We ran PBEsol on Zn incorporated on the Ag sublattice in Ag2CdSiS2Se2 (C2, no. 5) (on 1 of 8 sublattice sites) and found that its substitution energy is 0.1 eV.
We ran HSE06 on the (10-10) Nb2Co3Al surface (P63/mmc, no. 194) (4.2 Å thick film) and found that its density of states N(E) averaged over approximately E_F ± 0.2 eV is 0.490 states/eV per atom.
We ran PBEsol on FeCoNi6 (Fm-3m, no. 225) and found that its Debye characteristic temperature from elastic data is 531.9 K.
We ran HSE06 on Ru3Co2RhAl6 (Cmmm, no. 65) and found that its average volume per atom is 13 Å^3/atom.
When Mn3B4 (Immm, no. 71) is calculated with PBEsol, the theoretical E_g is 0.0 eV. In the lab, Mn3B4 (Immm) shows a band gap of 0 eV (metallic, no gap).
When a neutral C interstitial in Ti3Pt2PdZnIn2 (Amm2) (27-atom cell) is calculated with r2SCAN, the density of states N(E) averaged over approximately E_F ± 0.4 eV is 0.577 states/eV per atom.
We ran r2SCAN on the (010) Ag5Al surface (Cmmm, no. 65) (12.1 Å thick film) and found that its workfunction is 4.1 eV.
We ran revTPSS on Ti3WSi8 (C222, no. 21) and found that its density of states N(E) averaged over approximately E_F ± 0.4 eV is 0.338 states/eV per atom.
We ran r²SCAN+SOC on the (100) surface of ZrS (P4/nmm) (12.5 Å film) and found that its workfunction is 3.2 eV.
We ran PBEsol on Ta2Fe3Co (P63/mmc, no. 194) and found that its lowest optical-branch frequency at the BZ center (negative for an imaginary mode) is 68.71 cm-1.
When the (11-20) BeZnS2 surface (Cm, no. 8) (7.2 Å thick film) is calculated with r2SCAN, the EA is 2.9 eV.
We ran HSE06 on a neutral La interstitial in La2TiIr4Ge3 (P-4m2) (30-atom cell) (remark: doubtful: the average over energy may be far from the value at the Fermi level itself, and can even change the other way) and found that its density of states N(E) averaged over approximately E_F ± 0.4 eV is 0.406 states/eV per atom.
When the (11-20) KNaPH surface (P3m1, no. 156) (7.4 Å thick film) is calculated with LDA, the ionization potential (IP) is 3.0 eV.
We ran HSE12s on the (001) Ru6Al5P surface (Immm, no. 71) (18.8 Å thick film) and found that its density of states N(E) averaged over approximately E_F ± 0.2 eV is 0.396 states/eV per atom.
We ran r2SCAN on the (110) Y5RhAu4 surface (P4/mmm, no. 123) (9.9 Å thick film) and found that its theoretical E_g is 0.0 eV.
When K2Sn3Te5 (C2/m, no. 12) is calculated with PBEsol (remark: without LO-TO splitting), the ω_max(Γ) is 159 cm-1.